Computed values

Ba$_{3}$MoO$_{6}$ (space group P2$_{1}$/c, monoclinic) / PET-MAD corrected by r2SCAN, by classical dynamics / activation energy of O's diffusion with 2% of its sites empty, in dynamics under a potential corrected by DFT 0.59 eV / log10 of O's tracer diffusion coefficient (or its upper limit) at 1200 K with 2% of its sites empty, in dynamics under a potential corrected by DFT -6.77 cm²/s / log ionic conductivity of O (or its upper limit) at 1200 K with 2% of its sites empty -1.42 log₁₀ of S/cm